Simulation summary

## cubic AlBa2NbO6 [Fm-3m], uniaxially strained by +3% along [111]
MACE-MPA-0 (machine-learned potential) results
energy difference ΔE with respect to the unstrained lattice: 9.949 meV per atom
uniaxial stress (tension positive): 7.959 GPa

## tetragonal AlCLa2Sr [P4/mmm]
optB86b-vdW results
calculated energy band gap: 0.00 eV

## Lu2N [R-3m]
PET-OMat-S (machine-learned potential) results
C44: 19.79 GPa
Poisson's ratio ν_H in the Hill approximation: 0.285
longitudinal sound speed in the polycrystalline material: 3.584 km s⁻¹
transverse elastic wave velocity in the polycrystal: 1.964 km s⁻¹
Debye temperature from elastic constants: 244.3 K

## Al2NP [Pmm2]
DFT-PBEsol results
remark: without LO-TO splitting
ω_max(Γ): 711 cm^-1

## hexagonal C2CdGaV4 [P-6m2]
DFT-PBEsol results
electrical resistivity at 300 K: 33.6 uOhm cm

## tetragonal O2Ru [P42/mnm]
DFT-r2SCAN results
a-axis length: 4.480 Å
unit-cell edge length c: 3.106 Å
D_calc: 7.087 g cm⁻³
average nearest-neighbor distance: 1.935 Å
minimum first-shell distance around Ru: 1.935 Å
maximum first-shell bond length around ruthenium: 1.983 Å
observed: a = 4.49, c = 3.11 Å (tetragonal), density = 6970 kg/m³ (tetragonal, 298 K)

## hexagonal In3Mg3PtRh2 [P-62m]
HISS results
N(E) within ~0.2 eV of E_F: 0.315 states/eV per atom

## tetragonal AlSnZr2 [I4/mmm]
DFT-HSE06 results
N(E) within ~0.2 eV of E_F: 0.492 states/eV per atom
⟨v_F⟩: 6.659 10⁵ m/s
VRH shear modulus G: 33.97 GPa
Young's modulus (Voigt–Reuss–Hill average): 92.33 GPa
C11: 125.2 GPa
C12: 121.7 GPa